Calculations on C on Hf's site in HfO2 in Pca21 with r2SCAN with HSE06 band edges (remark: a further charge may be stable; the carriers may be the host's own; a charge may not be stable) yield a most positive stable charge state of 4 e.